Q: What does rev-vdW-DF2 give for monoclinic Pt$_3$HfS$_3$Se$_5$ (Pm)?
A: The formation enthalpy is -0.67 eV/atom.

Q: What does r2SCAN give for cubic SnZn$_2$Ca (Fm$\bar{3}$m)?
A: The ρ is 5.701 g/cm³, the average distance from each atom to its closest neighbor is 3.014 Å, the cell length a is 6.961 Å and the average nearest-neighbor distance at the 10-coordinate Zn site is 3.108 Å.